Computed values

| Compound | Space group | Method | Calculated smallest direct gap [eV] | Hole mass (harmonic mean over directions) [m_e] |
|---|---|---|---|---|
| In$_{5}$Ga$_{2}$P$_{3}$As$_{4}$ | R3m | HSE06 | 0.622 | 0.148 |